DFT results

According to r2SCAN+rVV10 with HSE06 band edges, an indium vacancy in ordered In<sub>0.2</sub>Al<sub>0.8</sub>Sb (Imm2, orthorhombic) (remark: further charges may be stable) has a transition level ε(2−/3−) measured from the VBM of 0.96 eV and a transition level ε(2−/3−) measured down from the CBM of 0.65 eV.
According to r2SCAN+rVV10 with HSE06 band edges, F on Te's site in CdInSbTe (R3m) (in the growth that favours it most) has an energy of defect formation with the Fermi level at the gap centre of 1.23 eV.